Task: estimate the r²SCAN result for a (100)-oriented Ca₂PdPtSn₄ surface (space group No. 38) (outermost layer a half layer of CaPd, subsurface Sn).
Answer: perpendicular relaxation of the outermost calcium atoms away from the slab's central plane -0.31 Å and perpendicular relaxation of the outermost palladium atoms away from the slab's central plane -0.65 Å

Task: estimate the r²SCAN result for the (010) surface of IrGe2 (space group C2/m) (ending in half a plane of IrGe2 over IrGe2).
Answer: perpendicular relaxation of the outermost iridium atoms away from the slab's central plane -0.58 Å

Q: What does r²SCAN give for the (100) surface of SrGe2 (space group Pnma) (ending in Sr over Ge)?
A: The perpendicular relaxation of the outermost strontium atoms away from the slab's central plane is -0.25 Å.

Q: What does r2SCAN+rVV10 give for a (311)-oriented Nd₇S₆Cl₉ surface (space group No. 13) (outermost layer Cl, subsurface Cl, Cl and S₂Cl₂)?
A: The perpendicular relaxation of the outermost chlorine atoms away from the slab's central plane is 0.00 Å.

Q: What does r²SCAN give for a (001)-oriented Nb₄NiSi surface (space group No. 124) (outermost layer a half layer of NiSi, subsurface 4 Nb)?
A: The perpendicular relaxation of the outermost nickel atoms away from the slab's central plane is -0.08 Å and the perpendicular relaxation of the outermost silicon atoms away from the slab's central plane is -0.11 Å.

Task: estimate the r²SCAN result for a (100)-oriented SrSmCuS₃ surface (space group No. 62) (outermost layer S, subsurface Sm and S).
Answer: perpendicular relaxation of the outermost sulfur atoms away from the slab's central plane -0.27 Å

Q: What does r2SCAN+rVV10 give for the (100) surface of La3Ge3Cl2 (space group C2/m) (ending in Cl over Cl and La)?
A: The perpendicular relaxation of the outermost chlorine atoms away from the slab's central plane is -0.20 Å.

Task: estimate the r²SCAN result for a (001)-oriented Na₃GaB₄O₉ surface (space group No. 11) (outermost layer GaO, subsurface 2 O).
Answer: perpendicular relaxation of the outermost gallium atoms away from the slab's central plane -0.68 Å and perpendicular relaxation of the outermost oxygen atoms away from the slab's central plane -0.30 Å

Q: What does r²SCAN give for a (100)-oriented TiMnSi₂ surface (space group No. 55) (outermost layer Ti₃Si₂, subsurface 2 Si)?
A: The perpendicular relaxation of the outermost titanium atoms away from the slab's central plane is -0.18 Å and the perpendicular relaxation of the outermost silicon atoms away from the slab's central plane is 0.07 Å.

Task: estimate the r2SCAN+U result for a (101̄4)-oriented ilmenite CoMnO₃ surface (outermost layer O, subsurface 2 O).
Answer: perpendicular relaxation of the outermost oxygen atoms away from the slab's central plane -0.06 Å

Task: estimate the r²SCAN result for a (001)-oriented PrNi₂In surface (space group No. 51) (outermost layer In, subsurface Pr).
Answer: perpendicular relaxation of the outermost indium atoms away from the slab's central plane -0.06 Å

Q: What does r2SCAN+rVV10 give for the (010) surface of TaNiS5 (space group Cmcm) (ending in S over 4 S)?
A: The perpendicular relaxation of the outermost sulfur atoms away from the slab's central plane is 0.00 Å.